Calculated properties

## α-quartz SiO2(0001) with 9.7 geminal silanols per nm², C atom (in C12H31N4W; bonded to N and 3 C; one of 2 alike) of reacted W(NtBu)2(NMe2)2 (turned into C12H31N4W (with H from the slab, on O)), coverage 0.70 per nm²
r²SCAN ΔSCF on r²SCAN+rVV10 geometries results
remark: its lab check passed, but had no case like this; other products may be lower
C 1s core-level binding energy (CLBE, from the surface's pre-adsorption vacuum level, aligned to one measured peak): 291.27 eV